{"compound": "ZnAlPS", "space_group": "Cm", "method": "PBEsol", "lattice constant a [Å]": 6.641, "lattice constant b [Å]": 3.834, "lattice constant c [Å]": 6.612, "density [g/cm³]": 3.253, "mean distance to the nearest neighbour [Å]": 2.315, "mean distance from P to its 4 nearest neighbours [Å]": 2.336}